DFT results

According to DFT (PBEsol), diffusion of the Co self-interstitial along the coincidence interface of B20 CoSi(001) with Ti-terminated TiN(111) (matched at 6:15 surface cells, rotated by 0°, TiN strained by 1.5% and -2.4%) (remark: the same calculation in r2SCAN missed its lab check; an idealized interface; the defect's lowest form includes an antisite, and might come apart; not relaxed in its magnetic state; the interface was relaxed in a higher electronic state) has a point-defect segregation energy from bulk CoSi (negative if exothermic) of -3.29 eV.